rhombohedral Al2 Ga3 N5 (space group R3m, rhombohedral), under biaxial strain of +0.75% in the (0001) plane by DFT (r2SCAN) → orientationally averaged effective hole mass (harmonic average) 0.573 m_0, energy relative to the unstrained structure 1.816 meV per atom, avg. in-plane stress (+ = tension) 3.621 GPa
rhombohedral Cl1 In1 Li1 P1 (space group R3m, rhombohedral) by DFT (LDA) (remark: doubtful) → orientationally averaged effective hole mass (harmonic average) 0.316 m_0
monoclinic B5 Ga1 N3 Sb3 (space group C2, monoclinic) by PBE+D3(BJ) → orientationally averaged effective hole mass (harmonic average) 0.264 m_0
rhombohedral Ga1 In3 O6 (space group R3, rhombohedral), under biaxial strain of -1.5% in the (0001) plane by DFT-PBEsol (remark: doubtful) → orientationally averaged effective hole mass (harmonic average) 1.505 m_0
monoclinic S7 Se1 Sn4 (space group Cm, monoclinic) by PBE+D3(BJ) (remark: doubtful) → orientationally averaged effective hole mass (harmonic average) 0.586 m_0
6H-SiC (space group P63mc, hexagonal), +4.5% biaxial (0001) strain at constant perpendicular cell length by GLLB-SC → orientationally averaged effective hole mass (harmonic average) 0.625 m_0; vs experiment: unstrained SiC (6H, P63mc): hole mass = 1 m_e
monoclinic Ge1 N4 Si2 (space group Pm, monoclinic) by GFN1-xTB (tight binding) → orientationally averaged effective hole mass (harmonic average) 1.956 m_0
monoclinic As2 O7 Zn2 (space group C2/m, monoclinic), constrained to the Zn2V2O7 lattice by DFT (LDA) → orientationally averaged effective hole mass (harmonic average) 1.359 m_0
tetragonal Ca1 O3 Zr1 (space group P4mm, tetragonal), constrained to the PbZrO3 lattice by DFT (r2SCAN) (remark: doubtful) → orientationally averaged effective hole mass (harmonic average) 1.652 m_0
tetragonal Ge1 O4 Ti1 (space group P-421m, tetragonal), constrained to the HfTiO4 lattice by DFT-PBE → orientationally averaged effective hole mass (harmonic average) 2.032 m_0
B4P3N (space group P-43m) by DFT (LDA) → orientationally averaged effective hole mass (harmonic average) 0.272 m_0, isotropic shear modulus μ (Hill approximation) 194.2 GPa, E_VRH 440.1 GPa, single-crystal elastic constant C11 412.7 GPa, single-crystal elastic constant C12 93.58 GPa
trigonal Al1 B1 N3 Y1 (space group P3m1, trigonal) by DFT-PBEsol → orientationally averaged effective hole mass (harmonic average) 0.890 m_0
rhombohedral Al2 Hf1 O6 Sr1 (space group R32, rhombohedral) by DFT-PBEsol (remark: doubtful) → orientationally averaged effective hole mass (harmonic average) 1.028 m_0
AgCu5I6 (space group Pm) by DFT-PBE → orientationally averaged effective hole mass (harmonic average) 0.427 m_0
orthorhombic Al2 In1 N6 Sc3 (space group Pmm2, orthorhombic) by DFT (r2SCAN) → orientationally averaged effective hole mass (harmonic average) 0.466 m_0
orthorhombic Hf1 O4 Si1 (space group Cmmm, orthorhombic) by PW91 → orientationally averaged effective hole mass (harmonic average) 1.741 m_0
rhombohedral Cd1 O6 Sc2 Zn2 (space group R3m, rhombohedral) by DFT-PBEsol → orientationally averaged effective hole mass (harmonic average) 0.814 m_0
monoclinic Hf2 S8 Ti1 Zr1 (space group P2/m, monoclinic) by PBE+D3(BJ) → orientationally averaged effective hole mass (harmonic average) 0.563 m_0
trigonal Al2 As1 Sb1 (space group P3m1, trigonal) by WC (remark: doubtful: the gap is so narrow that the bands may be inverted) → orientationally averaged effective hole mass (harmonic average) 0.216 m_0
HfZr2TiO8 (space group I-42m), +1.6% uniaxial strain along [001], other dimensions held by DFT (r2SCAN) → orientationally averaged effective hole mass (harmonic average) 1.753 m_0
CuTaS3 (space group Pnma), +2% biaxial strain in the (001) plane, other dimensions held by optB88-vdW → orientationally averaged effective hole mass (harmonic average) 1.243 m_0
monoclinic Al2 Ga1 In1 P4 (space group Pm, monoclinic), +0.75% uniaxial strain parallel to [010] by DFT (r2SCAN) → orientationally averaged effective hole mass (harmonic average) 0.408 m_0, energy relative to the unstrained structure 0.466 meV per atom, uniaxial stress (tension positive) 0.949 GPa
hexagonal Mg1 Te4 Zn3 (space group P63mc, hexagonal) by DFT (LDA) → orientationally averaged effective hole mass (harmonic average) 0.264 m_0
orthorhombic As3 Ga4 P1 (space group Amm2, orthorhombic), under biaxial strain of +3% in the (001) plane by DFT-PBEsol (remark: doubtful: the gap is so narrow that the bands may be inverted) → orientationally averaged effective hole mass (harmonic average) 0.052 m_0